Computed values

[GGA-PBEsol] Mg2SnO4 in Pbam, (010) surface, 9.8 Å film: surface energy = 1.1 J/m²
[DFT-LDA] Ni in Fm-3m, (311) surface, 8.3 Å film: surface energy = 2.9 J/m² [experiment: Ni (Fm-3m): mean surface energy 2.28 J/m² (crystal-vapor)]
[GGA-PBE] ordered Si1.5Ge0.5C(100) slab in C2, t_film = 14.9 Å (remark: doubtful: it includes the strain energy of another functional's geometry): surface energy = 1.2 J/m²
[r²SCAN] Ni3S2(0001) slab in R32, t_film = 4.7 Å (remark: doubtful: it includes the strain energy of another functional's geometry): surface energy = 1.4 J/m²
[DFT-LDA] NbAs2(100) slab in C2/m, t_film = 8.1 Å: surface energy = 1.7 J/m²
[GGA-PBEsol] L11 CuNi(10-10) slab in R-3m, t_film = 5.0 Å: surface energy = 2.3 J/m²
[optB86b-vdW] PtZrSi2(010) slab in Pmn2_1, t_film = 11.5 Å (remark: doubtful: it includes the strain energy of another functional's geometry): surface energy = 2.0 J/m²
[CHGNet 0.3.0 (machine-learned potential)] zinc blende BiGa(110) slab, t_film = 9.0 Å: surface energy = 0.2 J/m²
[rSCAN] NbP(110) slab in I4_1md, t_film = 4.7 Å (remark: doubtful: it includes the strain energy of another functional's geometry): surface energy = 2.1 J/m²
[GGA-PBE] Rh2S3 in R-3c, (0001) surface, 10.6 Å film: surface energy = 1.0 J/m²
[r²SCAN] PtHfSi2(010) slab in Pmc2_1, t_film = 13.6 Å (remark: doubtful: it includes the strain energy of another functional's geometry): surface energy = 2.6 J/m²
[PET-OMat-S (machine-learned potential)] FeNiB2 in P21/m, (010) surface, 6.0 Å film: surface energy = 2.8 J/m²